Crystal & Symmetry & Method & Result \\
\hline
rhombohedral barium cobalt vanadate (BaCo$_{2}$V$_{2}$O$_{8}$) & R-3, No. 148 & r2SCAN+U & m$_{h}$* (ab plane) 3.5 mₑ \\
orthorhombic perovskite terbium cobaltite & - & r2SCAN+U & hole effective mass along the b axis 4.9 mₑ; m*$_{h}$,a 5.6 mₑ; m*$_{h}$,∥c 9.6 mₑ \\
monoclinic C$_{6}$H$_{6}$CuN$_{2}$O$_{4}$ & C2/c, No. 15 & r2SCAN+rVV10 & effective hole mass along a direction tilted 6° from the c axis 8.6 mₑ; valence-band hole effective mass at an angle of 6° to the reciprocal axis a* 11 mₑ; hole effective mass along the b axis 14 mₑ \\
monoclinic C$_{6}$H$_{9}$ClN$_{2}$O$_{2}$ & C2/c, No. 15 & r2SCAN+rVV10 & effective hole mass along a direction tilted 4° from the c axis 2.5 mₑ; hole effective mass along the b axis 29 mₑ; valence-band hole effective mass at an angle of 4° to the reciprocal axis a* 34 mₑ \\
triclinic C$_{14}$H$_{28}$N$_{2}$O$_{8}$ & P-1, No. 2 & r2SCAN+rVV10 & hole effective mass at 23° from [110] 3.1 mₑ; hole effective mass m$_{h}$* at 7° from the (001) normal 8.3 mₑ \\
Mg5CoO6 & C2/m & r2SCAN+U & hole effective mass m$_{h}$* at 8° from the (001) normal 4.4 mₑ; hole effective mass along the b axis 5.6 mₑ; hole effective mass at 8° from the a axis 12 mₑ \\
Bi2Mo2O7(TeO3)2 & P-1 & r²SCAN & hole effective mass at 20° from [11−1] 4.0 mₑ; hole effective mass at 11° from [111] 4.8 mₑ; hole effective mass at 21° from the a axis 9.4 mₑ \\
BiGaO3 & Pnma & r²SCAN & hole effective mass along the b axis 1.1 mₑ; m*$_{h}$,a 1.2 mₑ; m*$_{h}$,∥c 3.2 mₑ \\